DFT results

Formula & Space group & Theory & Volume per atom [A^3/atom] \\
\hline
SnI2 & P-3m1 & optB86b-vdW & 40.5 \\